Computed values

1. aqueous conversion of [Cu(CO3)(H2O)2]⁻ (T-shaped, singlet, ligand bound by 1 O) to [Cu(HCO3)(OH)]⁻ (linear, singlet, ligand bound by 1 O, protonated at O), balanced by liquid water; ligand, in any protonation state: carbonate: PBE0-D3(BJ)/SMD//B3LYP-D4 with no outer waters (remark: not checked against measurements) ΔG°(25 °C) -17.5 kJ/mol
2. CHCHCHC(C)CH* decomposition to CHCHCH* + CHCC* on an Ni-terminated δ-Ni2Si(100) slab with axes labelled so that b < a < c: rev-vdW-DF2 carbon–carbon distance in the transition structure (bond being broken) 2.17 Å, TS imaginary mode frequency with a frozen slab (absolute value) 422 cm-1, Bader charge on the adsorbate in the transition state (net) -2.14 e, ZPE correction to the forward barrier -0.14 eV